Calculated properties

Task: estimate the r2SCAN+rVV10 with HSE06 band edges result for the LiI (100)/rhombohedral InSe (0001) heterointerface.
Answer: valence band offset (LiI relative to InSe) -0.538 eV and conduction band offset (LiI relative to InSe) 3.30 eV

Task: estimate the r2SCAN+rVV10 with HSE06 band edges result for P4/nmm WO3(001) on Cmc21 K2S3(010).
Answer: valence band offset (WO3 relative to K2S3) -1.49 eV and conduction band offset (WO3 relative to K2S3) -2.19 eV

Q: What does r2SCAN+rVV10 with HSE06 band edges give for the cubic ZnS (110)/Ca2SnO4 (101) heterointerface?
A: The valence band offset (ZnS relative to Ca2SnO4) is 1.16 eV and the conduction band offset (ZnS relative to Ca2SnO4) is 0.0878 eV.

Task: estimate the r2SCAN+rVV10 with HSE06 band edges result for Fm-3m NaF(100) on P-3m1 CaMg2Sb2(0001).
Answer: valence band offset (NaF relative to CaMg2Sb2) -6.52 eV and conduction band offset (NaF relative to CaMg2Sb2) 1.15 eV

Q: What does r2SCAN+rVV10 with HSE06 band edges give for the MgCl2 (0001)/Al4C3 (0001) heterointerface?
A: The valence band offset (MgCl2 relative to Al4C3) is -4.53 eV and the conduction band offset (MgCl2 relative to Al4C3) is 0.328 eV.

Task: estimate the r2SCAN+rVV10 with HSE06 band edges result for P63/mmc BN(0001) on R-3 ZnTiO3(0001).
Answer: valence band offset (BN relative to ZnTiO3) -0.502 eV and conduction band offset (BN relative to ZnTiO3) 0.254 eV

Task: estimate the r2SCAN+rVV10 with HSE06 band edges result for I-42d CuGaS2(110) on R-3m RbDyO2(10-14) (remark: 4f levels left out).
Answer: valence band offset (CuGaS2 relative to RbDyO2) 0.899 eV and conduction band offset (CuGaS2 relative to RbDyO2) -1.95 eV

Task: estimate the r2SCAN+rVV10 with HSE06 band edges result for the TiO2 (112) (I4_1/amd)/SrZnF4 (001) heterointerface.
Answer: valence band offset (TiO2 relative to SrZnF4) 1.75 eV and conduction band offset (TiO2 relative to SrZnF4) -2.31 eV

Q: What does r2SCAN+rVV10 with HSE06 band edges give for Pca21 HfO2(100) on P42/nmc ZrO2(001)?
A: The valence band offset (HfO2 relative to ZrO2) is 0.246 eV and the conduction band offset (HfO2 relative to ZrO2) is 0.594 eV.

Task: estimate the r2SCAN+rVV10 with HSE06 band edges result for the CuBr (110)/CsPbF3 (110) heterointerface.
Answer: valence band offset (CuBr relative to CsPbF3) -0.467 eV and conduction band offset (CuBr relative to CsPbF3) -1.04 eV

Q: What does r2SCAN+rVV10 with HSE06 band edges give for P4/nmm LaOF(001) on R-3m CuCrO2(1-102)?
A: The valence band offset (LaOF relative to CuCrO2) is -2.31 eV and the conduction band offset (LaOF relative to CuCrO2) is 0.822 eV.

Task: estimate the r2SCAN+rVV10 with HSE06 band edges result for the LiCl (100)/ScTaO4 (110) heterointerface.
Answer: valence band offset (LiCl relative to ScTaO4) 0.411 eV and conduction band offset (LiCl relative to ScTaO4) 2.51 eV